Calculations on ZnCd₃SeTe₃ (Pmm2) with PET-MAD-S 1.6 (machine-learned potential) yield a bulk modulus of 42 GPa.

With r²SCAN, we obtain for the Hf-Au-Zn compound HfAuZn₄ (P6/mmm) a volume of 16 Å³ per atom.